Simulation summary

We ran r2SCAN+rVV10 on monoclinic Au1 Ir9 Sb10 Sc2 Zr8 in Cm, monoclinic and found that its shear modulus is 73 GPa and its Young's modulus is 190 GPa.